DFT results

r2SCAN predicts that the phosphorus-containing Σ = 5 (001) twist boundary in face-centred cubic Ir (GB solute coverage = 1.35 atoms nm⁻²) (remark: this method missed its lab check) has a segregation energy from its most stable site in bulk Ir (negative if bound) (most stable site) of -1.62 eV.